DFT-r2SCAN run on Al3Hf [I4/mmm], free-standing 0.63 nm diameter [001] nanowire, D022 structure, 16 atoms per repeat, as Al12Hf4 (remark: partly reconstructed from the ideal cut; magnetic here, unlike the bulk, perhaps spuriously) finished: average change in bond distances from the unrelaxed bulk cut to the optimized geometry = 6.8 %, largest center-to-center distance between atoms across the nanowire = 5.6 angstrom